Simulation summary

| Compound | Symmetry | System | Functional | Result |
|---|---|---|---|---|
| monoclinic SnSi₁₀N₁₄ | P2₁/m, #11 | temperature: 300 | Boltzmann equation in r2SCAN | average frequency-normalised phonon broadening at 300 K at the r2SCAN level 0.4 %; fractional contribution of intermode tunnelling to κph at T = 300 K from the phonon Boltzmann equation in r2SCAN 1.13 % |
| orthorhombic RbIrTaO₆ | Imm2, #44 | temperature: 300 | Boltzmann equation in r2SCAN | average frequency-normalised phonon broadening at 300 K at the r2SCAN level 4.4 %; fractional contribution of intermode tunnelling to κph at T = 300 K from the phonon Boltzmann equation in r2SCAN 25.52 % |
| orthorhombic K₂MgGeO₄ | Pca2₁, #29 | temperature: 300 | Boltzmann equation in r2SCAN | average frequency-normalised phonon broadening at 300 K at the r2SCAN level 9.4 % |
| CsBSe2 | R-3c | temperature: 300 | Boltzmann equation in r2SCAN | average frequency-normalised phonon broadening at 300 K at the r2SCAN level 37.0 % |
| Cs2Hg3SiTe6 | C2/c | temperature: 300 | Boltzmann equation in r2SCAN | average frequency-normalised phonon broadening at 300 K at the r2SCAN level 20.9 % |
| orthorhombic Be₂Ge₃O₈ | Pmn2₁, #31 | temperature: 300 | Boltzmann equation in r2SCAN | average frequency-normalised phonon broadening at 300 K at the r2SCAN level 0.8 %; fractional contribution of intermode tunnelling to κph at T = 300 K from the phonon Boltzmann equation in r2SCAN 2.00 % |
| monoclinic Cu₂NiV₂O₈ | P2₁/c, #14 | temperature: 300 | Boltzmann equation in r2SCAN | average frequency-normalised phonon broadening at 300 K at the r2SCAN level 2.2 %; fractional contribution of intermode tunnelling to κph at T = 300 K from the phonon Boltzmann equation in r2SCAN 8.40 % |
| monoclinic Sc₂Ga₃O₆H(OH) | P2/m, #10 | temperature: 300 | Boltzmann equation in r2SCAN | average frequency-normalised phonon broadening at 300 K at the r2SCAN level 90.7 % |
| trigonal YSi₃O | P3̄m1, #164 | temperature: 300 | Boltzmann equation in r2SCAN | average frequency-normalised phonon broadening at 300 K at the r2SCAN level 0.8 %; fractional contribution of intermode tunnelling to κph at T = 300 K from the phonon Boltzmann equation in r2SCAN 1.48 % |
| monoclinic Rb₄Al₂O₅ | P2₁/c, #14 | temperature: 300 | Boltzmann equation in r2SCAN | average frequency-normalised phonon broadening at 300 K at the r2SCAN level 14.1 % |
| α-Zn3P2 | P42/nmc | temperature: 300 | Boltzmann equation in r2SCAN | average frequency-normalised phonon broadening at 300 K at the r2SCAN level 10.4 % |
| orthorhombic Y2W3O12 | Pbcn | temperature: 300 | Boltzmann equation in r2SCAN | average frequency-normalised phonon broadening at 300 K at the r2SCAN level 26.1 % |
| triclinic NaAlTe₂ | P1̄, #2 | temperature: 300 | Boltzmann equation in r2SCAN | average frequency-normalised phonon broadening at 300 K at the r2SCAN level 11.4 % |
| monoclinic Dy₆WO₁₂ | P2₁/c, #14 | temperature: 300 | Boltzmann equation in r2SCAN | average frequency-normalised phonon broadening at 300 K at the r2SCAN level 5.8 %; fractional contribution of intermode tunnelling to κph at T = 300 K from the phonon Boltzmann equation in r2SCAN 71.71 % |
| monoclinic CuB₃SeS₃ | C2/m, #12 | temperature: 300 | Boltzmann equation in r2SCAN | average frequency-normalised phonon broadening at 300 K at the r2SCAN level 2.5 %; fractional contribution of intermode tunnelling to κph at T = 300 K from the phonon Boltzmann equation in r2SCAN 5.28 % |
| CsRbIr2Ta2O12 | Imm2 | temperature: 300 | Boltzmann equation in r2SCAN | average frequency-normalised phonon broadening at 300 K at the r2SCAN level 3.5 %; fractional contribution of intermode tunnelling to κph at T = 300 K from the phonon Boltzmann equation in r2SCAN 16.85 % |
| orthorhombic Sr₂PbZr₃O₉ | Pnma, #62 | temperature: 300 | Boltzmann equation in r2SCAN | average frequency-normalised phonon broadening at 300 K at the r2SCAN level 3.8 %; proportion of the phonon thermal conductivity due to interband tunnelling at 300 K in r2SCAN 36 % |
| orthorhombic Ag₆GeSi₂O₉ | P2₁2₁2₁, #19 | temperature: 300 | Boltzmann equation in r2SCAN | average frequency-normalised phonon broadening at 300 K at the r2SCAN level 4.5 %; proportion of the phonon thermal conductivity due to interband tunnelling at 300 K in r2SCAN 52 % |
| rhombohedral SrPb₂Ge₂O₇ | R3̄c, #167 | temperature: 300 | Boltzmann equation in r2SCAN | average frequency-normalised phonon broadening at 300 K at the r2SCAN level 12.2 % |
| PdF2-type NiF2 | Pa-3 | temperature: 300 | Boltzmann equation in r2SCAN | average frequency-normalised phonon broadening at 300 K at the r2SCAN level 1.2 %; fractional contribution of intermode tunnelling to κph at T = 300 K from the phonon Boltzmann equation in r2SCAN 3.18 % |
| trigonal MgMn₂Se₂S | P3m1, #156 | temperature: 300 | Boltzmann equation in r2SCAN | average frequency-normalised phonon broadening at 300 K at the r2SCAN level 1.4 %; fractional contribution of intermode tunnelling to κph at T = 300 K from the phonon Boltzmann equation in r2SCAN 2.04 % |
| Ag2SiO3 | Cmc21 | - | Boltzmann equation in r2SCAN | average frequency-normalised phonon broadening at 300 K at the r2SCAN level 15.6 % |
| tetragonal Sm₃BiO₃ | P4₂/mnm, #136 | temperature: 300 | Boltzmann equation in r2SCAN | average frequency-normalised phonon broadening at 300 K at the r2SCAN level 14.7 % |
| orthorhombic Zr₆Ta₂O₁₇ | Ima2, #46 | temperature: 300 | Boltzmann equation in r2SCAN | average frequency-normalised phonon broadening at 300 K at the r2SCAN level 1.9 %; proportion of the phonon thermal conductivity due to interband tunnelling at 300 K in r2SCAN 22 % |